Simulation summary

formula	space group	system	theory	remark	result	expt.
Lu2ZnS4	R-3m	gap: HSE06, wavelength: 400, thickness: 500	r2SCAN with independent particles and HSE06's gap, where absorption reaches 1 per μm	1.21 eV above the gap	optical absorption edge taken at α = 1 μm⁻¹ 3.32 eV	-
Li7AlGe2P6 (001) surface	P1	-	r2SCAN meta-GGA	may be polar	surface energy per unit area 0.48 J/m²	-
Bi2Ti2O7	P212121	-	r2SCANh	-	calculated minimum direct band gap 3.63 eV; bandgap calculated with spin–orbit coupling (SOC) 3.38 eV; mass density 7.33 g/cm³; formation energy with respect to competing phases 21 meV per atom	Bi2Ti2O7 (Fd-3m): band gap = 3.0 eV, band gap = 2.9 eV (powder)
TaNbN2 (10-12) surface	P-6m2	-	r2SCAN meta-GGA	-	surface energy per unit area 2.91 J/m²	-
Bi2WO6	Pbcn	-	r2SCAN meta-GGA	-	effective electron mass mn* in the direction of lowest mass 1.55 mₑ; largest principal value of the conduction-band effective mass tensor 12.81 mₑ; CB to CB+1 separation ΔE at the CBM k-point 0.02 eV; minimum energy separation to the next conduction band for states near the CBM 0.00 eV; magnitude of the exchange splitting of the conduction band edge 0.00 eV; mh* along the lightest direction 3.02 mₑ	-
MoSb2O6	Aea2	-	HSE06 hybrid DFT	-	calculated band-gap energy 2.56 eV	-
Si(BO3)F	R3	-	r2SCAN, of the electrons alone, at long wavelengths	-	optical anisotropy Δn 0.117; refractive index (RI) 1.386	-
chalcopyrite GaAlP2	-	-	r2SCAN meta-GGA	-	shear modulus 54 GPa; elastic modulus (E) 136 GPa	-
HfW3	Fm-3m	-	a learned potential, on a structure that the potential relaxed and DFT didn't	-	V_MLIP (MLIP-relaxed geometry, not DFT-relaxed) 16.77 Å³/atom; MLIP formation energy (MLIP-relaxed structure, no DFT relaxation) 0.065 eV per atom; ΔE_MLIP vs. competing phases (MLIP-relaxed, not DFT-relaxed) 169 meV per atom	-
Hg13Cd2As8Cl12	P2_1/c	-	r2SCAN+rVV10	-	mean atomic volume 25.9 Å³/atom	-
Zn2Ti3O8	R32	-	r2SCANh	-	high-frequency relative permittivity 4.81; lowest Γ-point optical vibrational wavenumber 40 cm-1; highest Γ-point phonon frequency including LO–TO splitting 787 cm-1	-
WMo2Se2S4 (11-20) surface	P3m1	-	r2SCAN+rVV10	-	surface energy per unit area 1.98 J/m²	-
fluorite-type PtAl2	-	-	r2SCAN meta-GGA	-	ρph(300 K) along the best-conducting direction (r2SCAN) 6.92 μΩ·cm; maximum-to-minimum directional resistivity ratio from the r²SCAN functional 1.00; phonon contribution to the resistivity at 77 K (Ziman formula, r2SCAN meta-GGA) 1.00 μΩ·cm; temperature coefficient of the phonon-limited resistivity at 300 K 0.379 % per K; electron transport lifetime τtr at 300 K (Drude model, r2SCAN) 10.6 fs; r2SCAN plasma frequency 8.17 eV	-
TaPd2	Immm	-	r2SCAN+rVV10	-	mass density 14.18 g/cm³; formation energy with respect to competing phases -12 meV per atom; cohesive energy 6.21 eV per atom; total density of states (TDOS) at EF 0.56 per eV per atom	-
Mg2SnN (0001) surface	P6_3/mmc	-	r2SCAN meta-GGA	-	surface energy per unit area 0.77 J/m²	-
CsPt9AgSiSb2	Amm2	-	r2SCAN meta-GGA	-	magnetic moment 0.00 μB/atom	-
Si2AsP	R3m	carriers: holes, per-atom: 0.1	r2SCAN meta-GGA	-	SC transition temperature (r2SCAN, hole-doped, 0.1 h⁺/atom) 0.5 K; anisotropic Tc at a doping of 0.1 holes per atom (r2SCAN) 2.4 K; EPC constant λ at a p-type doping level of 0.1 holes/atom (r2SCAN) 0.39; ω_log (r2SCAN, 0.1 holes/atom) 17.6 meV	-
YSc2O4	Cmcm	-	r2SCAN meta-GGA	-	enthalpy of formation -3.65 eV per atom	-
ScAlTeO6 (10-12) surface	P-31c	-	r2SCAN meta-GGA	-	surface energy per unit area 1.32 J/m²	-
CrWO4	Cmmm	temperature: 300	Boltzmann equation in r2SCAN+U	-	mean relative phonon linewidth at 300 K (BTE, r2SCAN+U) 0.90 %; wave-like tunneling fraction of the lattice thermal conductivity at 300 K from the Boltzmann transport equation with r2SCAN+U 0.00 %	-
TiCo4BeGa2	P4/mmm	-	r2SCAN, harmonic	-	lowest optical phonon frequency ω_opt(Γ) in r2SCAN (< 0 if imaginary) 141 cm-1; highest Γ-point phonon frequency without LO-TO splitting (r2SCAN) 386 cm-1; min. cell-doubling phonon freq. (r2SCAN, imaginary as negative) 100 cm-1; largest imaginary phonon frequency (r2SCAN, given as negative, 0 if none) 0 cm-1; maximum phonon frequency (r2SCAN) 394 cm-1; first moment of the normalized r2SCAN phonon density of states 240 cm-1	-
Na4Zn3V3O12Cl	P-43n	-	r2SCAN meta-GGA	-	electronic part of the relative permittivity at the r²SCAN level 2.82	-
Cs3BiTe3	P213	temperature: 300	Boltzmann equation in r2SCAN+rVV10	-	isotropically averaged lattice contribution to the thermal conductivity at 300 K (vdW-corrected r2SCAN) 0.18 W/m·K; minimum over directions of the lattice thermal conductivity κl at 300 K from r2SCAN Boltzmann transport 0.18 W/m·K; κL,max/κL,min at 300 K (r2SCAN, BTE) 1.00; mean phonon Γ/ω at 300 K (r2SCAN BTE) 5.60 %; fraction of the phonon thermal conductivity carried by interband tunneling at 300 K (r2SCAN BTE) 47.00 %	-
CaGe2B6	R3m	-	r2SCAN meta-GGA	-	enthalpy of formation -0.15 eV per atom	-
Ag5NiCo3MnO10	C2	-	r2SCAN+U	-	largest atomic magnetic moment 2.72 μ_B; saturation magnetization 0.00 T; E(lowest non-FM order) − E(FM) -9 meV per magnetic atom	-
Ba2AlNbO6	Fm-3m	temperature: 600	Boltzmann equation in r2SCAN	-	average lattice thermal conductivity at 600 K (r2SCAN) 4.3 W/m·K; minimum over directions of the lattice thermal conductivity κl at 600 K from r2SCAN Boltzmann transport 4.29 W/m·K; κL,max/κL,min at 600 K (r2SCAN, BTE) 1.00; mean phonon Γ/ω at 600 K (r2SCAN BTE) 4.60 %; fraction of the phonon thermal conductivity carried by interband tunneling at 600 K (r2SCAN BTE) 15.00 %	-
CaAg2Si2	Pmma	-	r2SCAN meta-GGA	-	ρ(300 K) for 8 nm × 8 nm wire (r2SCAN, SOC-corrected where applicable) 25.8 μΩ·cm; Drude momentum relaxation time of electrons at 300 K in r2SCAN, with any spin-orbit coupling correction included 11.1 fs; phonon-limited resistivity at 77 K from the Ziman formula (r2SCAN, including any spin-orbit correction) 2.92 μΩ·cm; unscreened free-carrier plasma energy (r2SCAN meta-GGA, any SOC correction included) 4.69 eV; d ln ρe-ph/dT at T = 300 K (r2SCAN, SOC-corrected where applicable) 0.375 % per K; resistivity anisotropy ρ_max/ρ_min (r2SCAN, with any spin-orbit correction) 1.65	-
rock-salt YTe	Fm-3m	-	DFT (PBEsol)	-	enthalpy of formation -1.38 eV per atom	-
ScAg3	I4/mmm	wavelength: 633, thickness: 10	r2SCAN, for the best-conducting or the mean polarisation	above a zero of ε1 at 2.42 eV that is too damped to count	lowest plasmon energy (best-conducting or mean polarization) 9.56 eV	-
HgSiF6	Fm-3m	-	HSE06 with spin-orbit coupling where it matters, at 300 K	-	n-type DOS effective mass md* at the HSE06 level 0.59 mₑ	-
YAlN2	P3_121	-	r2SCAN meta-GGA	-	maximum electromechanical coupling coefficient k_t² 2.6 %; highest longitudinal piezoelectric charge constant 6.3 pC/N; maximum longitudinal piezoelectric stress coefficient 1.10 C/m2; largest transverse piezoelectric stress coefficient e31,f of a film clamped in plane 1.60 C/m2; maximum longitudinal piezoelectric voltage coefficient 37.8 mV m/N; maximum piezoelectric energy-harvesting FOM (e31,f)²/(ε_0ε_r) 16.5 GPa	-
MnNb3S6	P6_322	-	r2SCAN meta-GGA	-	mass density 4.73 g/cm³; formation energy with respect to competing phases -16 meV per atom; cohesive energy 5.35 eV per atom; total density of states (TDOS) at EF 0.33 per eV per atom	density = 4.78 g/cm³ (X-ray)